Within PET-OMAD-S (machine-learned potential), monoclinic La2CuSi2 (space group #12) is found to have a shear modulus (Hill average) of 52.51 GPa, a Young's modulus (Hill average) of 127.5 GPa, a Poisson's ratio (Hill average) of 0.214, a longitudinal speed of sound in a polycrystal of 4.866 km/s, a transverse speed of sound in a polycrystal of 2.934 km/s and an elastic Debye temperature of 346.6 K. tetragonal SrZn4Ge3 (space group #123) was studied in MACE-MPA-0 (machine-learned potential), where its shear modulus (Hill average) equals 20.22 GPa, its Young's modulus (Hill average) equals 54.01 GPa, its elastic constant C11 equals 83.37 GPa, its elastic constant C12 equals 28.69 GPa, its elastic constant C13 equals 48.33 GPa and its elastic constant C33 equals 78.98 GPa.